WC-type TaN, partner: sapphire(0001), face: (0 0 1)
functional: r²SCAN+rVV10
work of adhesion to sapphire(0001) by r2SCAN+rVV10: 2.20 J/m²

BaCu2Ge (barium copper germanide) (Pmmn)
functional: r²SCAN+rVV10
work of adhesion to sapphire(0001) by r2SCAN+rVV10: 1.67 J/m²
energy of the interface with sapphire(0001) by r2SCAN+rVV10: 1.34 J/m²
wetting ratio with sapphire(0001) by r2SCAN+rVV10: 0.95

SrAu2Zn3 (P6/mmm)
functional: r²SCAN+rVV10
work of adhesion to sapphire(0001) by r2SCAN+rVV10: 1.65 J/m²

intermetallic BaMg5Sn2 (Immm)
functional: r²SCAN+rVV10
work of adhesion to sapphire(0001) by r2SCAN+rVV10: 1.93 J/m²
wetting ratio with sapphire(0001) by r2SCAN+rVV10: 1.19